harmonic transition-state theory on optB88-vdW//rev-vdW-DF2 run on H2O(ad) → OH(ad) + H(ad) on Cp/Ru(10-15) (Cp precoverage 1.8 × 10¹⁴ cm⁻²), 1.69 nm² cell (remark: the same calculation in rev-vdW-DF2 missed its lab check on clean surfaces' barriers) finished: log10 of the forward rate constant in s⁻¹ (200 °C) = 7.5, log10 of the forward rate constant in s⁻¹ (300 °C) = 8.4, log10 of the forward rate constant in s⁻¹ (400 °C) = 9.0, log10 of the backward rate constant in s⁻¹ (300 °C, per site at unit coverages) = -0.9